cubic barium arsenide Ba2As(110) surface (space group Fm-3m), 16.4 Å film
functional: vdW-DF2
work function: 1.2 eV

monoclinic hafnium titanium nitride HfTiN(001) surface (space group C2/m), 9.7 Å film
functional: SevenNet-l3i5 (machine-learned potential)
surface energy: 1.1 J/m^2

tetragonal intermetallic Fe2PtAl3(110) surface (space group P4/mmm), 8.2 Å film
functional: MACE-MPA-0 (machine-learned potential)
surface energy: 1.5 J/m^2

monoclinic KCrC4H4O10 (space group C2/m), neutral missing oxygen atom (VO) (site 3 of 3), 40-atom cell
functional: PBEsol
net spin magnetization integrated over the cell: 6 Bohr magnetons
highest spin moment of any atom: 2.488 Bohr magnetons

tetragonal ordered Mg0.5Zn0.5O(001) surface (space group I41/amd), 4.3 Å film
functional: r2SCAN
average nearest-neighbor distance: 2.102 Å
z_max − z_min of the slab's atomic positions: 2.251 Å
shortest interatomic distance: 2.089 Å

trigonal gallium aluminum nitride GaAl2N3 (space group P31m), neutral missing aluminum atom (VAl) (site 2 of 2), 36-atom cell
functional: r2SCAN
remark: doubtful: two programs disagree under PBEsol
calculated E_LUMO − E_HOMO: 0.314 eV

monoclinic titanium tungsten oxide TiWO3 (space group C2/m)
functional: MS0
remark: doubtful: it includes the strain energy of another functional's geometry
formation energy per atom: -2.2 eV atom⁻¹

Zr3Nb2Ge3 (space group P63/mcm), Sn substituting for Ge, 1 in 12
functional: r2SCAN+SOC
average DOS within approximately ±0.4 eV of the Fermi level: 0.546 states/eV per atom